First-principles data

DD-RSH-CAM gives the B interstitial in cubic zinc(II) selenide (remark: a lower state may be missing; this method missed its lab check) a highest stable charge of 3 e and a lowest stable charge of -1 e.